crystal  symmetry  method  result
Rb₂BaUSe₄  P2/m  r²SCAN+rVV10  n-type DOS effective mass 2.4 m_0; effective conduction band density of states (300 K) 9.6e+19 per cm³; energy of the next same-spin conduction band above the lowest conduction band 0.21 eV; separation between Ec↑ and Ec↓ 0.99 eV; hole effective mass mp* 2.2 m_0; density of states effective mass of holes 2.5 m_0
Y3CuO  Cmcm  DFT (r2SCAN)  average net Bader charge per Y atom 1.32 e; average net Bader charge per Cu atom -2.25 e; average net Bader charge per O atom -1.57 e